Calculated properties

With PBE0-D3(BJ)//ωB97X-D3(BJ), we obtain for gaseous Pd(OH)(dmap) (name: (1-dimethylamino-2-propoxo)(hydroxo)palladium) (remark: not checked against measurements; the ion is at best metastable) an adiabatic ionization energy of 7.28 eV.